[PBEsol] In2B2PAs3 (Cm), (010) surface plane, slab thickness = 5.6 Å: surface energy = 0.36 J/m²
[WC] W4Ni3 (Cm), (010) surface plane, slab thickness = 5.3 Å (remark: doubtful: it includes the strain energy of another functional's geometry): surface energy = 3.00 J/m²
[MACE-MPA-0 (machine-learned potential)] InSbTe4 (C2/m), (010) surface plane, slab thickness = 4.3 Å: surface energy = 0.10 J/m²
[r2SCAN+D3(BJ)] AlB2-type yttrium diboride (P6/mmm), (10-11) surface plane, slab thickness = 6.8 Å: surface energy = 2.13 J/m²
[r2SCAN+rVV10] WCr8 (I4/mmm), (110) surface plane, slab thickness = 18.2 Å (remark: doubtful: it includes the strain energy of another functional's geometry): surface energy = 3.93 J/m²
[mBEEF] NbPdSi (P-62m), (10-10) surface plane, slab thickness = 9.2 Å (remark: doubtful: it includes the strain energy of another functional's geometry): surface energy = 2.00 J/m²
[PBEsol] Y4Ag2ZnAl (R-3m), (10-10) surface plane, slab thickness = 4.4 Å: surface energy = 1.25 J/m²
[PBEsol+D3(BJ)] Ag2B2SSe3 (C2), (100) surface plane, slab thickness = 13.5 Å (remark: doubtful: it includes the strain energy of another functional's geometry): surface energy = 0.91 J/m²
[PBEsol] Ba2LaRh (P4/nmm), (101) surface, 12.0 Å film: surface energy = 0.62 J/m²
[HSE06] Pb3Sn2Se5 (Immm), (010) surface plane, slab thickness = 9.1 Å: surface energy = 0.22 J/m²
[PBEsol+D3(BJ)] SrAu2Zn2 (I4/mmm), (100) surface, 8.4 Å film (remark: doubtful: it includes the strain energy of another functional's geometry): surface energy = 1.47 J/m²
[HSEsol] MgCdZn2O4 (I-4m2), (100) surface plane, slab thickness = 4.4 Å (remark: doubtful: it includes the strain energy of another functional's geometry): surface energy = 0.74 J/m²
[PBEsol] CsRu2As2 (I4/mmm), (101) surface plane, slab thickness = 3.9 Å: surface energy = 1.17 J/m²
[PET-OMat-S+D3(BJ) (machine-learned potential)] RbSrSb (P4/nmm), (101) surface plane, slab thickness = 9.3 Å: surface energy = 0.38 J/m²
[r2SCAN] Nb5VW4 (P4/mmm), (110) surface, 9.0 Å film: surface energy = 2.73 J/m²
[PBEsol] zinc diarsenide (P43212), (001) surface plane, slab thickness = 14.5 Å: surface energy = 0.43 J/m²
[HSE06] LaCuIn2 (Cmcm), (100) surface plane, slab thickness = 9.0 Å (remark: doubtful: it includes the strain energy of another functional's geometry): surface energy = 1.03 J/m²
[SG4] Au3In2Bi2 (C2/m), (001) surface plane, slab thickness = 17.2 Å (remark: doubtful: it includes the strain energy of another functional's geometry): surface energy = 0.34 J/m²
[LDA] ScCuSe2 (C2/m), (001) surface plane, slab thickness = 11.7 Å (remark: doubtful: it includes the strain energy of another functional's geometry): surface energy = 0.40 J/m²
[LDA] TiMo3 (Cmmm), (100) surface, 9.4 Å film (remark: doubtful: it includes the strain energy of another functional's geometry): surface energy = 3.51 J/m²
[MACE-MPA-0 (machine-learned potential)] SrMgPtGa2 (Imm2), (100) surface, 4.4 Å film: surface energy = 0.74 J/m²
[PBEsol] PrCu2Si2 (I4/mmm), (100) surface, 6.0 Å film: surface energy = 1.72 J/m²
[PBEsol] InSn3 (P-6m2), (11-20) surface plane, slab thickness = 4.9 Å: surface energy = 0.47 J/m²
[PBEsol] Nb5Cr4Fe (P4/mmm), (110) surface plane, slab thickness = 4.3 Å: surface energy = 2.67 J/m²